Simulation summary

NiCoFeF6 [P42nm], at 300 K
functional: r²SCAN+U
ω at 50% κph accumulation: 83 cm^-1
ω at 90% κph accumulation: 202 cm^-1

MoTeO6 [R-3], at 600 K
functional: r2SCAN
ω at 50% κph accumulation: 97 cm^-1
ω at 90% κph accumulation: 186 cm^-1

MgPdPt2O6 [Cmmm], at 600 K
functional: r2SCAN
ω at 50% κph accumulation: 79 cm^-1
ω at 90% κph accumulation: 217 cm^-1

Cu2GeSe3 [Cc], at 300 K
functional: r2SCAN
ω at 50% κph accumulation: 28 cm^-1
ω at 90% κph accumulation: 69 cm^-1

CaLaCrTiO6 [Pc], at 600 K
functional: r²SCAN+U
ω at 50% κph accumulation: 63 cm^-1
ω at 90% κph accumulation: 314 cm^-1

Cu2Si2AsP3 [C2], at 600 K
functional: r2SCAN
ω at 50% κph accumulation: 50 cm^-1
ω at 90% κph accumulation: 115 cm^-1

Li3Ga(BO3)2 [P-1], at 300 K
functional: r2SCAN
ω at 50% κph accumulation: 66 cm^-1
ω at 90% κph accumulation: 153 cm^-1

CuV(PO4)2 [P21/m], at 300 K
functional: r2SCAN
ω at 50% κph accumulation: 63 cm^-1
ω at 90% κph accumulation: 186 cm^-1